Calculated properties

1. Cd3HgAs2Br2 in Pmma: r2SCAN+rVV10 ΔHf -0.4 eV atom⁻¹
2. BiCs3Te3 (111) in Pnma: r2SCAN+rVV10 surface energy σ 0.2 J/m²
3. TiGaCu3Se4 in P-43m, temperature: 300: Boltzmann equation in PET-MAD, on a structure that the potential relaxed and DFT didn't mean phonon thermal conductivity κph at 300 K for isotopically pure material (Boltzmann transport, machine-learned force field) 1.40 W/(m K), average fractional linewidth Γ/ω at T = 300 K from the phonon BTE with an ML potential 3.18 %, fractional contribution of the wave-like channel to κph at T = 300 K from the BTE using a machine-learning potential (MLP) 9.36 %, 4ph share of the total scattering rate of heat-carrying phonons at 300 K (phonon BTE with an ML potential) 9.4 %, thermal-conductivity-weighted median phonon mean free path at 300 K from the BTE with a machine-learning interatomic potential 11.9 nm
4. Ga2BeGeN4 in I-4, temperature: 300: r2SCAN meta-GGA c-axis phonon thermal conductivity κph at T = 300 K (Boltzmann transport equation, r²SCAN meta-GGA) 71.39 W/(m K), r2SCAN gain in phonon thermal conductivity at 300 K with all elements monoisotopic 14.2 %
5. Ni7Fe3Gd2 (131) in Cmmm: r2SCAN meta-GGA surface energy σ 2.0 J/m²
6. Fe4B6O13 in Cc: r2SCAN+U modulus of elasticity in shear 44 GPa, elastic modulus 113 GPa
7. K2LiFeF6 in Fm-3m, temperature: 300: Boltzmann equation in PET-OMat, on a structure that the potential relaxed and DFT didn't average fractional linewidth Γ/ω at T = 300 K from the phonon BTE with an ML potential 10.10 %
8. orthorhombic barium titanium oxide: r2SCANh theoretical E_gap 3.5 eV [lab value: BaTiO3 (tetragonal, P4mm): band gap 3.3 eV]
9. GaCoV6 in Pm-3, spin-orbit: if heavy: r2SCAN with the coupling to phonons Sommerfeld constant from r2SCAN with any spin-orbit coupling correction included 53.45 mJ/(mol K²)
10. Nb6SiSb in F4_132: isotropic Eliashberg theory in r2SCAN superconducting Tc within the isotropic approximation to Eliashberg theory 8.4 K
11. Nb2SrSi4O14 in Pc: HSE06 hybrid DFT theoretical direct band gap 5.40 eV
12. HfTe2O6 in P2_1: r2SCAN+rVV10 theoretical E_gap 4.2 eV
13. IrRhLa2B2 in P2_1: r2SCAN meta-GGA 300 K resistivity of 8-nm-wide square nanowires calculated with the r²SCAN functional 129.4 micro-ohm cm
14. wurtsalt ZnZrN2 in P3m1: HSE06 with spin-orbit coupling where it matters, at 300 K m*_DOS,e (HSE06) 8.54 mₑ
15. antimonselite (antimony(III) selenide): rev-vdW-DF2 magnetic moment 0.0 μB/atom
16. Si3As4O12 in C2: r2SCAN+rVV10 ΔHf -2.1 eV atom⁻¹
17. Al7Ga3Se15 in Cc: r2SCAN meta-GGA ΔHf -0.9 eV atom⁻¹
18. ZrAuTl in F-43m, temperature: 300: Boltzmann equation in the hybrid HSE06 average lattice thermal conductivity at 300 K from the Boltzmann transport equation (HSE06) 9.48 W/(m K), smallest principal value of the HSE06 BTE lattice thermal conductivity tensor at 300 K 9.48 W/(m K), κL,max/κL,min at 300 K (HSE06, BTE) 1.00, avg. phonon linewidth/frequency (300 K, BTE, HSE06) 0.80 %, fractional contribution of the wave-like channel to κph at T = 300 K (BTE, HSE06 force constants) 1.00 %
19. silver diphosphide in P2_1/c, temperature: 300: Boltzmann equation in r2SCAN+rVV10 isotropically averaged lattice contribution to the thermal conductivity at 300 K (vdW-corrected r2SCAN) 1.14 W/(m K), minimum principal component of κph(300 K) from the BTE at the r²SCAN level 0.74 W/(m K), max/min LTC anisotropy at 300 K (DFT-r2SCAN + BTE) 2.07, mean relative phonon linewidth at 300 K (BTE, r2SCAN) 2.90 %, r2SCAN BTE coherent share of κ_lat at 300 K 16.00 %
20. La3YN4 in I-43m: r2SCAN meta-GGA theoretical E_gap 0.4 eV
21. NbSr2O4 in I4/mmm, wavelength: 633, thickness: 10: DFT (PBEsol) reflectance contrast between polarisations at 633 nm 6 points
22. Y4N3S in R-3m: r2SCAN+rVV10, from the optical spectrum conduction-electron plasma energy 3.62 eV
23. BeSiS3 in Cmc2_1: HSE06+D3 theoretical E_gap 2.5 eV
24. CdRb2GeTe4 (301) in I-42m: r2SCAN+rVV10 surface energy σ 0.4 J/m²
25. Ti4VSiB2 in I4/mcm: r2SCAN meta-GGA mass density 4.66 g/cm³, decomposition energy ΔEd (compound minus competing phases) 33 meV atom⁻¹, crystal binding energy relative to isolated atoms 5.77 eV atom⁻¹, N(EF) 0.86 per eV per atom
26. Al4ZnMgS8 in F-43m: DD-RSH-CAM with spin-orbit coupling theoretical E_gap 4.0 eV
27. HgNb2O6 in Pbcn: r2SCAN meta-GGA ΔHf -2.4 eV atom⁻¹
28. Ga7Fe16Sc6As in Fm-3m: r2SCAN meta-GGA mass density 6.45 g/cm³, crystal binding energy relative to isolated atoms 4.32 eV atom⁻¹, N(EF) 0.49 per eV per atom
29. PdBiPr4Se3 in Amm2: r2SCAN+rVV10 middle principal plasma frequency normalised by the highest 0.98, solar absorptivity of a planar surface 55 %, T_vis (daylight, 10 nm thick film) 47 %, Q_LSP (−ε′/ε″) at 633 nm 0.00, power reflection coefficient at 633 nm 33 %, reflectance contrast between polarisations at 633 nm 12 points
30. Nb2O3F3 in R-3m: r2SCAN meta-GGA current spin polarization (I_maj − I_min)/(I_maj + I_min) 0.00 %, ħω_p (minimum over directions) 2.82 eV, plasma frequency maximized over polarization directions 3.70 eV, resistivity–mean free path product 19.8 10⁻¹⁶ Ω m², resistivity times electron mean free path along the axis where the product is smallest 17.7 10⁻¹⁶ Ω m², (ρλ)_max (worst axis) 25.9 10⁻¹⁶ Ω m²
31. AlGaBiYO6 in P2_1: r2SCAN meta-GGA bulk modulus B 196 GPa
32. tetragonal thallium indium diselenide (100) in I4/mcm: r2SCAN meta-GGA surface energy σ 0.2 J/m²